DFT results

Within r2SCAN, the (11-20) surface of AgAl3Cu (P-3m1, no. 164) (8.4 Å film) is found to have a work function of 4.5 eV.
A (100) film of HfO2 (about 7 Å thick, with S for the outermost O) was studied in r2SCAN, where its work function equals 4.2 eV.
Within PBEsol, the (100) surface of Ca8RhAg2 (C2/m) (8.7 Å film) is found to have a work function of 2.8 eV.
The (100) surface of AuSn (Pnma, no. 62) (17.3 Å film) was studied in LDA, where its work function equals 4.5 eV.
The (100) surface of D022 Ni3Ta (5.4 Å film) was studied in PBEsol, where its work function equals 4.6 eV.
Within rev-vdW-DF2, a (11-20)-oriented slab of AgPt2 (about 12 Å thick ({110} on the underlying cubic axes), with Au for the outermost Ag) is found to have a work function of 5.5 eV.
The (100) surface of Au3Sc (Pmmn, no. 59) (7.2 Å film) was studied in WC, where its work function equals 4.3 eV.
The (110) surface of ordered Ta0.25Nb0.75Ru (P4/mmm, no. 123) (10.7 Å film) was studied in PBEsol, where its work function equals 4.6 eV.